Computed values

TiSi2-type titanium digermanide (1 0 0) surface, film 5.0 angstroms in thickness | DFT (PBEsol) | average nearest-neighbour interatomic distance 2.506 Å | z_max − z_min of the slab's atomic positions 3.427 Å | minimum interatomic distance 2.461 Å
MgZnO2 in P-4m2, Ga substituting for Zn, 1 in 8 | DFT (PBE) | unit-cell parameter a 3.290 Å | cell parameter along the c axis 4.570 Å | average distance from the dopant site to its 4 nearest neighbors 1.914 Å | change in cell volume per atom 0.834 %
hexagonal magnesium telluride (10-10) surface in P6422, film 10.3 angstroms in thickness | DFT (r2SCAN) | theoretical VBM–CBM gap 2.4 eV [observed: bulk MgTe (phase not stated): band gap = 3.49 eV]
cubic platinum in Fm-3m | revPBE | DOS near EF (about ±0.4 eV) 1.463 states/eV per atom
chalcopyrite LiInSe2 in I-42d, (110) surface, 8.4 Å film | DFT (PBEsol) | electron affinity (EA) 4.2 eV
trigonal Ga3PAs2 in P3m1, neutral P-on-Ga antisite (site 3 of 6), 36-atom supercell, elemental reference states | DFT (PBE) | formation energy 2.4 eV
wurtzite magnesium selenide (11-20) surface in P63mc, film 10.5 angstroms in thickness | PBEsol+D3 | electron affinity (EA) 3.4 eV
monoclinic SnPI in Cm | PBE+D3(BJ) (remark: doubtful: it includes the strain energy of another functional's geometry) | ΔHf -0.1 eV/atom
rock-salt scandium nitride (0 0 1) surface, film 13.6 angstroms in thickness | LDA (VWN) (remark: doubtful: it includes the strain energy of another functional's geometry) | surface energy 1.5 J m-2
Cd5HgS6 in Cm | hybrid DFT (HSE06) | theoretical largest Eg near the Fermi energy 1.827 eV | theoretical energy gap between occupied and unoccupied states 1.827 eV
monoclinic In6P3Sb2As in Cm | DFT (PBEsol) | minimum optical phonon frequency ω_min at the Γ point (imaginary modes negative) 41.23 cm^-1
monoclinic Mg3Zn2HgO6 (magnesium zinc mercury oxide) in C2, (1 0 0) slab, film 4.9 angstroms in thickness | DFT (PBE) | valence band maximum below the vacuum level 5.8 eV
Zn2CdS3 in Cmc21, (100) surface, 5.9 Å film | DFT (PBEsol) (remark: doubtful: it includes the strain energy of another functional's geometry) | surface energy 0.6 J m-2
CuAl2-type Zr2Ni, neutral Zr-on-Ni antisite, supercell size: 24 atoms, chemical potential limit: Ni-rich | PET-OMat-S (machine-learned potential) | formation energy 2.6 eV
monoclinic Ta3SiGe5 in C2 | DFT (r2SCAN) (remark: doubtful: it includes the strain energy of another functional's geometry) | energy of mixing ΔE_mix (reference states: TaSi2 and TaGe2, both in space group P6222) 12.64 meV/atom
trigonal HfVS4 (hafnium vanadium sulfide) in P-3m1, Nb incorporated on the vanadium sublattice, substitution level 1/4 | rev-vdW-DF2 | unit-cell parameter a 3.473 Å | cell parameter along the c axis 11.45 Å | average distance from the dopant site to its 6 nearest neighbors 2.476 Å | change in cell volume per atom 1.901 %
tetragonal MgCdSe2 (magnesium cadmium selenide) in I-42d, (1 1 0) slab, film 10.6 angstroms in thickness | DFT (PBEsol) | surface energy 0.4 J m-2
rhombohedral ScIn2GaO6 (scandium indium gallium oxide) in R3 | hybrid DFT (HSE06) | theoretical largest Eg near the Fermi energy 3.742 eV | theoretical energy gap between occupied and unoccupied states 3.742 eV
hexagonal HfMoN2 (hafnium molybdenum nitride) in P-6m2 | DFT (LDA) | unit-cell parameter a 2.953 Å | cell parameter along the c axis 5.446 Å | volumetric mass density 12.22 g/cm3 | average nearest-neighbour interatomic distance 2.165 Å | average distance between Mo and its 6 nearest neighbours 2.147 Å
monoclinic scandium tantalate in C2/c, La incorporated on the Sc sublattice, substitution level 1/4 | PBE0 | theoretical largest Eg near the Fermi energy 6.173 eV | theoretical energy gap between occupied and unoccupied states 6.173 eV
monoclinic HfTiSi4 (hafnium titanium silicide) in C2/m | DFT (PBE) | DOS near EF (about ±0.4 eV) 0.267 states/eV per atom
cinnabar CdTe in P3121, (10-10) surface, 9.1 Å film | DFT (PBE) | valence band maximum below the vacuum level 5.0 eV [observed: CdTe (F-43m): ionisation energy = 5.78 eV]
tetragonal Sc2AsPO8 in I-4m2 | mBJ | mh* (harmonic average over directions) 4.029 mₑ
triclinic InGa3P3Sb in P1 | DFT (PBEsol) | cell volume per atom 23 Å³ per atom